InGaZnO4 with an amorphous structure, Ga atom (bonded to 4 O; 3.51 Å from the defect) at an O vacancy (charge +2; the missing O was bonded to 4 Zn; nearest metals Zn at 2.3 Å, Zn at 2.4 Å, Zn at 2.4 Å, Zn at 3.3 Å and Zn at 3.4 Å) by r²SCAN (remark: such values missed their lab check; a learned potential made the glass) → NQCC C_Q for Ga-71 10.7 MHz, asymmetry parameter of the nuclear quadrupole interaction 0.89